Simulation summary

With RPBE, we obtain for interstitial S at the asymmetric 70° grain boundary (10 -6 -4 1)/(8 -6 -2 -9) in hcp Ru (site ranked 1 of 76 from the most stable by a learned potential, 0.99 solute atoms per nm²) (remark: not checked against measurements) a segregation energy from its most stable site in bulk Ru (negative if bound) of -2.80 eV.